Q: What does PET-OMat-S (machine-learned potential) give for SnSi2 in #139 (pressurized to 3 GPa)?
A: The enthalpy relative to the Imma structure is 173.9 meV/atom.

Q: What does PET-OMAD-S (machine-learned potential) give for AlLaO3 in #140 (pressurized to 2 GPa)?
A: The enthalpy relative to the Imma structure is 0.450 meV/atom.